Calculated properties

Bi2Sb2TeSe5, free-standing 2D crystal by PET-OMat-S (machine-learned potential) -> energy of mixing from BiSbTe3 and BiSbSe3 as such sheets 19.61 meV/atom